- AgHg2InTe4 (Pmn21), (100) surface: r2SCAN+rVV10 (remark: perhaps lowered by a distortion) surface formation energy 0.30 J/m²
- Sc6Ir16Si7 (#225), (331) surface plane: r2SCAN meta-GGA surface formation energy 2.10 J/m²
- CrHfF6 (#139), (110) surface plane: r2SCAN meta-GGA surface formation energy 0.36 J/m²
- TaNb4Fe4Si4 (#87), (110) surface plane: r2SCAN meta-GGA surface formation energy 2.59 J/m²
- TeS2 (#19), (011) surface plane: r2SCAN+D4 surface formation energy 0.13 J/m²
- Ba3Mn2As2Te2 (Pnma), (101) surface: r2SCAN+rVV10 surface formation energy 0.56 J/m²
- wurtzite HgSe, (21-30) surface plane: r2SCAN+rVV10 surface formation energy 0.27 J/m²
- BeMn8SiB10O24Te2 (#81), (110) surface plane: r2SCAN+U surface formation energy 1.06 J/m²
- CrSeBr (#59), (001) surface plane: r2SCAN+rVV10 surface formation energy 0.13 J/m²
- Ag4TeO5 (#2), (010) surface plane: r2SCAN meta-GGA surface formation energy 0.49 J/m²
- Co2Zn3 (#139), (001) surface plane: r2SCAN+rVV10 surface formation energy 1.26 J/m²
- TeSe2 (#5), (100) surface plane: r2SCAN+rVV10 surface formation energy 0.20 J/m²
- AuCrS2 (#194), (21-30) surface plane: r2SCAN meta-GGA surface formation energy 0.74 J/m²
- MAX-phase Cr2GeC, (10-10) surface plane: DFT (PBEsol) surface formation energy 1.79 J/m²
- Hf2Ti3C4 (#12), (101) surface plane: r2SCAN meta-GGA surface formation energy 2.11 J/m²
- ZnPt3O4 (#65), (011) surface plane: r2SCAN meta-GGA surface formation energy 1.46 J/m²